First-principles data

r2SCAN meta-GGA predicts that Zn2SeTe (P3m1) has a calculated width of the largest electronic gap close to EF of 0.996 eV and a calculated gap between the highest occupied and lowest unoccupied levels of 0.996 eV. Measurements on ZnSe0.5Te0.5 (alloy, F-43m) find a band gap of 2.3 eV.
DFT (PBEsol) gives HfGe2BiO8 (I-4m2) a density of electronic states g(E) within roughly 0.4 eV on either side of the Fermi level of 0.142 states/eV per atom, a Hill shear modulus of 70.03 GPa, a VRH Young's modulus of 185.2 GPa, an elastic stiffness constant C11 of 300.3 GPa, an elastic stiffness constant C12 of 64.47 GPa and an elastic stiffness constant C13 of 122.0 GPa.